Simulation summary

formula & symmetry & method & result \\
\hline
CaPdCu4 & No. 216 & r2SCAN & cell volume per atom 14 Å³ per atom \\
Ga7PAs5Sb & No. 160 & PBEsol & Voigt–Reuss–Hill shear modulus 40.04 GPa; modulus of elasticity (Hill average) 100.2 GPa; C11 125.8 GPa; C12 42.07 GPa; C13 32.80 GPa; C33 137.2 GPa \\